Computed values

Calculations on wurtzite ZnO co-doped with Na (25% of cation sites) and In (25% of cation sites) (zero stress, single Zn24Na12In12O48 SQS, homogeneous polarization switching via the nonpolar h-BN-like phase) with HSE06 on r²SCAN+rVV10 geometries (remark: not checked against measurements; the band's highest image may be no saddle) yield a barrier height for polarization switching of 29.9 meV per formula unit.
Calculations on polar orthorhombic ZrO2 (space group Pca2_1) with 6.25% of the cations replaced by Mg and 12.5% by Nb (stress-free, single Zr26Nb4Mg2O64 special quasirandom structure, lowest-barrier path found without constraints for polarization reversal in 32 formula units) with r²SCAN+rVV10 (remark: not checked against measurements) yield a barrier height for polarization switching of 26.9 meV per formula unit.
With r²SCAN+rVV10, we obtain for polar orthorhombic (space group No. 29) HfO2 with Ca on 3.12% of cation sites, compensating V_O on 1.56% and uncompensated V_O on 3.12% of O sites (σ = 0, one Hf31CaO61 SQS supercell, coherent polarization reversal with polar/spacer layer exchange) (remark: not checked against measurements) a barrier height for polarization switching of 69.6 meV per formula unit, a ΔE between final and initial polarization states, E_final − E_initial, with dopants kept on their original sites of 32.8 meV per formula unit and a ferroelectric polarization Ps along c, half of the total reversal 2P_s of 50.5 μC/cm2.
With r2SCAN meta-GGA, we obtain for wurtzite AlN co-doped with Zn (16.7% of cation sites) and Zr (16.7% of cation sites) ((0001) film, +3% biaxial strain, Al32Zn8Zr8N48 SQS cell, homogeneous polarization switching via the h-BN-like structure) (remark: not checked against measurements) a barrier height for polarization switching of 158.7 meV per formula unit, a ΔE between final and initial polarization states, E_final − E_initial, with dopants kept on their original sites of -6.6 meV per formula unit and a ferroelectric polarization Ps along c, half of the total reversal 2P_s of 102.2 μC/cm2.
Calculations on the polar Pca2₁ phase of HfO2 with 6.25 cat.% Sr and compensating vacancies on 3.12% of O sites (-2% biaxially strained (001) film, disorder represented by a single Hf30Sr2O62 SQS, concerted polarization flip via Pbcm as the oxygens pass between cations from one side of their plane to the other) with r²SCAN+rVV10 (remark: not checked against measurements) yield a barrier height for polarization switching of 126.6 meV per formula unit, a ΔE between final and initial polarization states, E_final − E_initial, with dopants kept on their original sites of 0.0 meV per formula unit and a ferroelectric polarization Ps along c, half of the total reversal 2P_s of 61.7 μC/cm2.
Calculations on wurtzite AlN co-doped with Mg (16.7% of cation sites) and Hf (16.7% of cation sites) ((0001) film, 0% biaxial strain, one Al32Mg8Hf8N48 SQS, lowest-barrier unconstrained switching path found, 48 f.u.) with DFT (PBEsol) (remark: not checked against measurements) yield a barrier height for polarization switching of 63.0 meV per formula unit.
Calculations on wurtzite Al0.75Sc0.25N with Si on 6.25% of the cation sites and compensating vacancies on 2.08% of the cation sites ((0001) film at +2% biaxial strain, one quasi-random Al32Sc12Si3N48 cell, uniform polarization reversal through the layered hexagonal structure) with r²SCAN+rVV10 (remark: not checked against measurements) yield a barrier height for polarization switching of 171.2 meV per formula unit, a ΔE between final and initial polarization states, E_final − E_initial, with dopants kept on their original sites of 0.5 meV per formula unit and a ferroelectric polarization Ps along c, half of the total reversal 2P_s of 104.9 μC/cm2.
Calculations on wurtzite GaN co-doped with Be (25% of cation sites) and Sn (25% of cation sites) (stress-free, single Ga24Be12Sn12N48 special quasirandom structure, lowest-barrier path found without constraints for polarization reversal in 48 formula units) with DFT-LDA (remark: not checked against measurements) yield a barrier height for polarization switching of 95.0 meV per formula unit.